Hf$_{3}$Sc$_{2}$N$_{4}$ [P$\bar{3}$m1, No. 164] | r2SCAN | phonon-induced electrical resistivity parallel to the basal plane at 300 K: 57.66 μΩ·cm | e-ph resistivity at 300 K (I ∥ c): 50.33 μΩ·cm | electron-phonon coupling constant λ: 0.479 | 300 K electron mean free path: 4.509 nm
AlMg$_{3}$Ba$_{2}$ [R$\bar{3}$m, No. 166] | r2SCAN | phonon-induced electrical resistivity parallel to the basal plane at 300 K: 71.32 μΩ·cm | e-ph resistivity at 300 K (I ∥ c): 54.47 μΩ·cm | electron-phonon coupling constant λ: 0.617 | 300 K electron mean free path: 3.430 nm
Ir$_{3}$Cu$_{3}$V$_{2}$ [P$\bar{6}$m2, No. 187], cell parameters taken from V$_{2}$Ru$_{3}$Ir$_{3}$ | PBEsol | phonon-induced electrical resistivity parallel to the basal plane at 300 K: 54.03 μΩ·cm | e-ph resistivity at 300 K (I ∥ c): 33.06 μΩ·cm | electron-phonon coupling constant λ: 0.436 | 300 K electron mean free path: 3.736 nm
ZrRu2Si2 [I4/mmm] | r2SCAN | phonon-induced electrical resistivity parallel to the basal plane at 300 K: 26.95 μΩ·cm | e-ph resistivity at 300 K (I ∥ c): 13.86 μΩ·cm | electron-phonon coupling constant λ: 0.424 | 300 K electron mean free path: 6.556 nm
AlPtMo$_{3}$Ti$_{3}$ [R3, No. 146] | r2SCAN | phonon-induced electrical resistivity parallel to the basal plane at 300 K: 142.1 μΩ·cm | e-ph resistivity at 300 K (I ∥ c): 117.8 μΩ·cm | electron-phonon coupling constant λ: 0.635 | 300 K electron mean free path: 1.795 nm
TiHfB$_{4}$ [P6/mmm, No. 191], 1/1 SL | r2SCAN (remark: doubtful: two programs disagree under PBEsol) | phonon-induced electrical resistivity parallel to the basal plane at 300 K: 5.297 μΩ·cm | e-ph resistivity at 300 K (I ∥ c): 7.695 μΩ·cm | electron-phonon coupling constant λ: 0.121
Pd [Fm-3m], +1.5% biaxial strain in the (111) plane | PBEsol | phonon-induced electrical resistivity parallel to the basal plane at 300 K: 8.716 μΩ·cm | e-ph resistivity at 300 K (I ∥ c): 7.827 μΩ·cm | electron-phonon coupling constant λ: 0.353 | 300 K electron mean free path: 7.319 nm [experiment: unstrained Pd (Fm-3m): resistivity 11 μΩ cm (bulk value), resistivity 10.5 μΩ cm (electrical conductivity)]
InPdBaSi$_{2}$ [I4mm, No. 107] | r2SCAN | phonon-induced electrical resistivity parallel to the basal plane at 300 K: 39.79 μΩ·cm | e-ph resistivity at 300 K (I ∥ c): 31.59 μΩ·cm | electron-phonon coupling constant λ: 0.568 | 300 K electron mean free path: 6.487 nm
MgLaZn2Ga [I-4m2] | r2SCAN | phonon-induced electrical resistivity parallel to the basal plane at 300 K: 25.40 μΩ·cm | e-ph resistivity at 300 K (I ∥ c): 28.42 μΩ·cm | electron-phonon coupling constant λ: 0.429 | 300 K electron mean free path: 6.317 nm
Cu$_{4}$W [I4/m, No. 87] | r2SCAN | phonon-induced electrical resistivity parallel to the basal plane at 300 K: 37.67 μΩ·cm | e-ph resistivity at 300 K (I ∥ c): 32.63 μΩ·cm | electron-phonon coupling constant λ: 0.314 | 300 K electron mean free path: 4.230 nm
Ni$_{4}$W [I4/m, No. 87] | r2SCAN | phonon-induced electrical resistivity parallel to the basal plane at 300 K: 32.93 μΩ·cm | e-ph resistivity at 300 K (I ∥ c): 18.72 μΩ·cm | electron-phonon coupling constant λ: 0.226 | 300 K electron mean free path: 5.181 nm
Au$_{2}$SiSb [R$\bar{3}$m, No. 166], cell parameters taken from Au$_{2}$GeSb | PBEsol | phonon-induced electrical resistivity parallel to the basal plane at 300 K: 18.42 μΩ·cm | e-ph resistivity at 300 K (I ∥ c): 24.51 μΩ·cm | electron-phonon coupling constant λ: 1.118 | 300 K electron mean free path: 4.844 nm